Task: estimate the PBEsol result for As2O6Sr (space group P-31m) (at p = 7.5 GPa).
Answer: calculated smallest direct gap 4.208 eV

Task: estimate the PBEsol result for Br2Sr (space group P63/mmc).
Answer: calculated smallest direct gap 2.612 eV